With r2SCAN, we obtain for C at the asymmetric 35.4° grain boundary (1 -4 1)/(-11 -4 5) (Σ27) in fcc Cu (lowest arrangement found, 2.46 solute atoms per nm²) (remark: not checked against measurements; the solute changed the boundary's structure) a segregation energy from its most stable site in bulk Cu (negative if bound) (mean per solute atom) of -1.28 eV.